{"formula": "La₂Ir₄Si₄ON", "sg": "P4/mmm", "xc": "DFT (r2SCAN)", "DOS within ~0.4 eV of E_F [states/eV per atom]": 0.322}
{"formula": "CrTiH5", "sg": "Immm", "xc": "DFT-PBEsol", "DOS within ~0.2 eV of E_F [states/eV per atom]": 0.301, "largest single-site spin moment (m_max) [μ_B]": 2.302}
{"formula": "Nb₃HfSi₂Sn₂", "sg": "P6̄m2", "xc": "hybrid DFT (HSE06)", "cell volume per atom [Å^3/atom]": 19.4}
{"formula": "GdO₂", "sg": "P4₂/mnm", "xc": "PBEsol+U", "total magnetic moment per atom [μB/atom]": 2.00}
{"formula": "InAlSe₃", "sg": "Cmc2₁", "case": "+3% biaxial strain in the (010) plane", "xc": "HLE17", "theoretical energy gap [eV]": 1.25}
{"formula": "Zr₃W₃C₅", "sg": "Cm", "case": "-2% biaxial strain in the (001) plane", "xc": "PET-MAD-S 1.6 (machine-learned potential)", "E(ε) − E(0) [meV/atom]": 12.30, "mean biaxial stress (tension positive) [GPa]": -8.043}
{"formula": "BaNiTe₂O₈", "sg": "R3̄", "xc": "SevenNet-0 (machine-learned potential)", "remark": "without LO-TO splitting", "ω_max(Γ) [cm-1]": 767}
{"formula": "C2H4FNS", "sg": "P-1", "xc": "HSE06+D3(BJ)", "remark": "doubtful: it includes the strain energy of another functional's geometry", "heat of formation [eV per atom]": -0.41}